First-principles data

* Ba5Au2Ga in Fmmm, Ag substituting for Au, 1 in 8: DFT-PBEsol substitutional energy 0.97 eV
* ordered In0.875Ga0.125As0.875Sb0.125 in Cm, monoclinic, Cd_In (site 1 of 5), on 1 of 14 sublattice sites: r2SCAN+SOC (remark: doubtful: it includes the strain energy of another functional's geometry) substitutional energy 0.80 eV
* eta-Ti3Cu3O, C_O, on 1 of 4 sublattice sites: optPBE-vdW (remark: doubtful: it includes the strain energy of another functional's geometry) substitutional energy 3.44 eV
* YPt4Ga2Al in R-3m, rhombohedral, Pd_Pt (4-fold site), on 1 of 16 sublattice sites: DFT (r2SCAN) substitutional energy 0.58 eV
* SnB2TiO6 in R-3, rhombohedral, Bi_Ti, on 1 of 4 sublattice sites: PET-OMat-S (machine-learned potential) (remark: doubtful: the cells may differ in a second way, such as a distortion that only some of them made, so their differences needn't come from the stated change) substitutional energy 6.06 eV
* HgZnSe2 in I-42d, In substituting for Zn, 1 in 8: BEEF-vdW (remark: doubtful: it includes the strain energy of another functional's geometry) substitutional energy 0.58 eV
* ordered Cd0.25Hg0.75Se0.25Te0.75 in R3m, rhombohedral, Br_Se, on 1 of 4 sublattice sites: PET-OMat-S+D3(BJ) (machine-learned potential) substitutional energy -0.64 eV
* B2 MnPd in Pm-3m, cubic, Li_Pd, on 1 of 16 sublattice sites: DFT (r2SCAN) substitutional energy 0.93 eV
* TiPtSi in Pnma, orthorhombic, Nb_Ti, on 1 of 8 sublattice sites: DFT (LDA) (remark: doubtful: it includes the strain energy of another functional's geometry) substitutional energy 0.62 eV
* Pt7Cu in Fm-3m, cubic, Sn_Cu, on 1 of 4 sublattice sites: hybrid DFT (HSE06) (remark: doubtful) substitutional energy -1.30 eV
* Ge9Si5 in Cm, Sn substituting for Si (site 2 of 5), 1 in 15: DFT-PBEsol substitutional energy 0.25 eV
* 1T'-TaTe2 in C2/m, Bi substituting for Te (site 3 of 3), 1 in 18: r2SCAN-L (remark: doubtful: it includes the strain energy of another functional's geometry) substitutional energy 1.34 eV
* Hf5CuPb3 in P63/mcm, hexagonal, In_Pb, on 1 of 12 sublattice sites: DFT-PBEsol substitutional energy -0.10 eV
* Na5NpO6 in C2/m, monoclinic, F_O (site 1 of 2), on 1 of 18 sublattice sites: SevenNet-0 (machine-learned potential) substitutional energy -2.20 eV
* TaSiC2 in Cm, Ge substituting for C (site 5 of 8), 1 in 24: r2SCAN+SOC (remark: doubtful: it includes the strain energy of another functional's geometry) substitutional energy 3.31 eV
* L10 VRh, Co_V, on 1 of 16 sublattice sites: DFT-PBEsol substitutional energy 0.35 eV
* InGa6P2As5 in Imm2, Ge substituting for Ga (site 5 of 6), 1 in 12: hybrid DFT (HSE06) (remark: doubtful: it includes the strain energy of another functional's geometry) substitutional energy 1.79 eV
* chalcopyrite AgInTe2, Bi_In, on 1 of 10 sublattice sites: DFT (r2SCAN) substitutional energy 1.28 eV
* InGaZnO4 in R3m, rhombohedral, Nb_Zn, on 1 of 4 sublattice sites: hybrid DFT (HSE06) (remark: doubtful: it includes the strain energy of another functional's geometry) substitutional energy 0.74 eV
* Sc2CrH6 in Fm-3m, Mn substituting for Cr, 1 in 4: PET-OMat-S (machine-learned potential) substitutional energy -0.53 eV
* Ni5InP in P4/mmm, tetragonal, S_P, on 1 of 4 sublattice sites: DFT (r2SCAN) substitutional energy 0.93 eV
* Ti3Nb13 in Amm2, orthorhombic, Ta_Nb (site 3 of 7), on 1 of 26 sublattice sites: rev-vdW-DF2 (remark: doubtful: it includes the strain energy of another functional's geometry) substitutional energy 0.04 eV
* Y4ScAs5 in I4/m, Hf substituting for Sc, 1 in 4: PET-OMAD-S (machine-learned potential) substitutional energy 0.52 eV
* Ca2MnNi3As4 in C222, orthorhombic, P_As (site 1 of 3), on 1 of 12 sublattice sites: DFT (LDA) (remark: doubtful: it includes the strain energy of another functional's geometry) substitutional energy -0.45 eV